Computed values

Compound & Case & Functional & Remark & Result \\
\hline
otherwise H-covered Si(110) & band of the rock of AsH2 bonded to Si (mixed with the bend of SiH bonded to three Si; one mode per cell) at the reacting site after the step AsH3(g) → AsH2* + H* (at two bonded surface atoms (bare Si and bare Si)), 1.3 nm² cell & rev-vdW-DF2 & the product may have lower forms & harmonic frequency 604 cm⁻¹ \\
amorphous SiO2 with 4.1 OH per nm² & band of the rock of CH3 bonded to Si (the highest in wavenumber of 3 such; 3 modes per cell) at the reacting site after the step O-H* + SiMe3(OEt) → O-SiMe3* + EtOH, 1.5 nm² cell & DFT (PBEsol) & such values missed their lab check in r2SCAN+rVV10; one small patch, and a learned potential made the glass; the product may have lower forms & intensity-weighted mean harmonic frequency 836 cm⁻¹ \\